- WHfO4 in Pmn21: r2SCAN meta-GGA calculated band gap 0.0 eV
- rhombohedral HfCo₃ in R3̄m: r2SCAN+rVV10 calculated band gap 0.0 eV